Computed values

We ran r2SCAN+rVV10 on the etch step (*Si)SiF3 + *Si-F → *Si-*Si + SiF4(g) (SiF4 leaving, with a neighbour's F; once the site has reacted with 2 F2) on F-Si(110) surface with each top Si atom singly terminated (1.25 nm² cell) (remark: this method missed its lab check on desorption; may include the relief of strain in an etched pit) and found that its reaction energy to separated products is -0.67 eV and its E_des of the gaseous product is 0.36 eV.